Calculated properties

TASK predicts that interstitial hydrogen near the interface between GeO2 and Ge(111) (d = 2.2 Å from interface 1 into a-GeO2, bonding: 1 O (q = +1), 1 O (q = -1)) (remark: one site in one model; a metastable level in HSE06; the H stays a proton, with its electrons on the stack's own atoms; the same calculation in HSE06 missed its lab check) has a transition level above valence band of Ge (+1/0) of 0.68 eV.